Calculations on Br2Cl2CrRb2 (space group I4/mmm, No. 139) with r2SCAN+SOC yield a density of states within about 0.2 eV of the Fermi level of 0.140 states/eV per atom, a largest spin moment on one atom of 3.802 μB and a largest orbital moment on one atom, in size of 0.015 μB.

Calculations on Cu4HfYZr6 (space group I4mm, No. 107) with DFT (LDA) yield a density of states within about 0.4 eV of the Fermi level of 0.716 states/eV per atom.

Calculations on AgRh2CoAl4 (space group R-3m) with DFT-r2SCAN yield a formation energy of -0.65 eV per atom.

With DFT-PBEsol, we obtain for Cr5TlV6 (space group Immm, No. 71) (remark: doubtful: the average over energy may be far from the value at the Fermi level itself, and can even change the other way) a density of states within about 0.4 eV of the Fermi level of 0.866 states/eV per atom.